Computed values

| Compound | Case | Functional | Remark | C_Q (e²qQ/h) of ¹⁷O [MHz] |
|---|---|---|---|---|
| reduced-density amorphous InGaZnO4 (ρ = 5.53 g cm⁻³) | O atom (bonded to 1 In, 1 Ga and 1 Zn; 3.10 Å from the defect) at interstitial H (charge +1; as a hydroxyl; nearest metals Zn at 2.5 Å, Zn at 2.5 Å, In at 2.8 Å, Zn at 3.4 Å and In at 3.5 Å) | HSE06 on r²SCAN geometries | such values missed their lab check; a learned potential made the glass | 4.87 |